monoclinic Cd6TeS3Se2 in Cm by r²SCAN => calculated minimum direct band gap 0.946 eV
fluorite-type cobalt disilicide, -1.5% (111) biaxial strain by GGA-PBE => density of electronic states g(E) within roughly 0.2 eV on either side of the Fermi level 0.345 states/eV per atom, avg. Fermi velocity vF 7.382 10⁵ m/s, energy difference ΔE with respect to the unstrained lattice 6.060 meV/atom, mean in-plane normal stress in the tension-positive convention -4.924 GPa